Simulation summary

r2SCAN+D3(BJ)-ATM predicts that Al6BAs7 (R3m) has a calculated bandgap of 0.6 eV.
HISS predicts that WMo2 (#2) (-3% (010) biaxial strain) has a calculated bandgap of 0.0 eV.
ωB97X predicts that KCdClBr2 (#11) has a calculated bandgap of 8.8 eV.
mBEEF predicts that ScInS3 (#11) has a calculated bandgap of 2.3 eV.
HSE predicts that Ba6ZrO8 (#225) has a calculated bandgap of 4.0 eV.
SCAN predicts that Lu2Ga (#139) has a calculated bandgap of 0.0 eV.
HSE predicts that Pd3AgCu2 (#164) (under +2.4% shear between [11-20] and [0001]) has a calculated bandgap of 0.0 eV.
HSE12s gives Mg2Cd4ZnSe7 (#160) a calculated bandgap of 2.0 eV.